Calculated properties

Ta7VC8 (P-1), neutral Ta vacancy (site 4 of 4), 32-atom cell, from the pure elements by r²SCAN+SOC (remark: doubtful: it includes the strain energy of another functional's geometry) → defect formation enthalpy ΔHf 4.37 eV
Al2InScN4 (P3m1), neutral aluminum monovacancy (V_Al) (site 1 of 4), 48-atom cell, from the pure elements by r2SCAN meta-GGA (remark: doubtful: the cell, or its vacuum, may be too small for this result) → defect formation enthalpy ΔHf 8.41 eV